DFT-r2SCAN predicts that CaMg3Ni [Cmmm, No. 65] has a ΔHf of -0.1 eV atom⁻¹.
DFT-r2SCAN gives ZrTaAl6 [P4/mmm, No. 123] a ΔHf of -0.4 eV atom⁻¹.